α-cristobalite SiO2(101) with 4.9 single silanols per nm², O atom (in C4H12NO3Si; bonded to 2 O; accepting an H bond from O) of the adsorbed product of the step O-SiH2(NEt2)* + O3 → O-SiH2(NEtCHMe-OOOH)* (earlier: SiH2(NEt2)2 binds at O-H and loses NEt2 as HNEt2), coverage 0.61 per nm² | r2SCAN+rVV10 (remark: the product may have lower forms) | shortest O–O bond length 1.43 Å | longest O–O bond length 1.45 Å | d(H···A) of the H-bond accepted from O 1.87 Å | z coordinate relative to the highest non-hydrogen atom of the slab without adsorbate 2.0 Å
a-HfO2 surface at a coverage of 6.7 OH/nm², band of the bend of OH bonded to two Hf (mixed with the rock of CH3 bonded to Si; the lower in wavenumber of 2 such; 2 modes per cell) at the reacting site after the step O-H* + SiMe3(NMe2) → O-SiMe3* + HNMe2, 1.2 nm² per periodic cell | rev-vdW-DF2 (remark: not checked against measurements; one small patch, and a learned potential made the glass; the product may have lower forms) | out-of-plane IR intensity per cell 20 km/mol
alpha-aluminum(III) oxide, H–Zr defect pair (H_i–Zr_Al), charge -2, spin 1, about C3 symmetry, nucleus: Al with 6 O at 1.83 to 2.02 Å, 3.44 Å from the atom with the most spin, mean of 3 alike | DFT-HSE06 | quadrupole coupling constant CQ(²⁷Al) -7.75 MHz | EFG asymmetry parameter η 0.15 | integrated spin magnetization in the atom's Voronoi volume 0.004 electrons | s-projected spin magnetization within the atom's PAW sphere 0.001 electrons | Np↑ − Np↓ in the atom's PAW sphere 0.001 electrons | d-projected spin magnetization within the atom's PAW sphere 0.001 electrons
otherwise hydrogen-terminated Si(001) 2x1 surface with non-rebonded SB-type steps, reaction GeCl4(g) → GeCl3* + Cl* (dissociative adsorption) at two neighbouring atoms of a step's edge (bare Si and bare Si), in-plane supercell area 4.73 nm² | rev-vdW-DF2//r2SCAN+rVV10 (remark: not checked against measurements) | adsorption energy before reaction, E(adsorbed) − E(separated) -0.42 eV | overall reaction energy, from the separated reactants to the product -2.95 eV